DFT results

PbF2 (Fm-3m) | HSE06@PBE | calculated min. direct gap: 5.794 eV [observed: band gap = 5.0 eV (CaF2 type, approximate)]
SrPbRu₂O₆ (#31) | DFT-PBE (remark: doubtful) | maximum local spin moment: 0.981 μ_B
Pb₄S₃Se (#12) | DFT-PBE (remark: doubtful) | orientationally averaged effective hole mass (harmonic average): 0.145 mₑ
BaSr2Zr3O9 (P-3m1) | SevenNet-0 (machine-learned potential) | lowest optical-branch frequency at the BZ center (negative for an imaginary mode): -126.5 cm-1
hcp rhodium (#194) | DFT-PBEsol | density of states N(E) averaged over approximately EF ± 0.2 eV: 1.715 states/eV per atom
AuGe₂ (#225) | DFT-PBEsol | density of states N(E) averaged over approximately EF ± 0.2 eV: 0.524 states/eV per atom | mean carrier speed at the Fermi energy: 8.689 10⁵ m/s | Drude plasma energy ħω_p averaged over directions: 7.727 eV | (ρλ)_avg over directions: 8.009 10⁻¹⁶ Ω m²
Hf₂Ta₃C₅ (#166), ε_biax = +2% in the (0001) plane | DFT-PBEsol | unit cell dimension a: 3.244 angstrom | c: 38.56 angstrom | density: 13.61 g/cm³ | average nearest-neighbor distance ⟨dNN⟩: 2.260 angstrom | shortest Ta–neighbor distance in the first coordination shell: 2.247 angstrom | longest Ta–X distance (X = first-shell neighbor): 2.254 angstrom
Al₄PAs₃ (#25) | DFT-PBE | unit cell dimension a: 4.015 angstrom | b: 8.031 angstrom | c: 5.666 angstrom | density: 3.305 g/cm³ | average nearest-neighbor distance ⟨dNN⟩: 2.436 angstrom
PbSiGe₆ (#38), under uniaxial strain of -0.8% in the [010] direction | DFT-PBE (remark: doubtful: the k-mesh, or the interpolation on it, may be too coarse) | density of states N(E) averaged over approximately EF ± 0.2 eV: 0.079 states/eV per atom
GaB₄N₃As₂ (#8) | PBEsol+D3(BJ) | calculated min. direct gap: 1.412 eV
TiGe (#216), at the lattice parameters of SnGe | DFT-PBE (remark: without LO-TO splitting) | highest-frequency Γ mode without LO–TO splitting: 184 cm-1
Co6VO8 (R-3m) | PBE+U | mean atomic volume: 10.4 Å³/atom
MgZnO₂ (#31), under uniaxial strain of +1% in the [010] direction | mBJ (remark: doubtful) | orientationally averaged effective hole mass (harmonic average): 1.341 mₑ
SnSiGe₂ (#122) | PET-MAD-S 1.6 (machine-learned potential) (remark: without LO-TO splitting) | highest-frequency Γ mode without LO–TO splitting: 382 cm-1
Al2Cu (I4/mmm), -2% uniaxial strain along [100] | DFT-PBEsol | density of states N(E) averaged over approximately EF ± 0.2 eV: 0.361 states/eV per atom | σ (uniaxial, tension positive): -3.124 GPa
NbTaC₂ (#123) | LDA+SOC | density of states N(E) averaged over approximately EF ± 0.2 eV: 0.342 states/eV per atom | mean carrier speed at the Fermi energy: 8.374 10⁵ m/s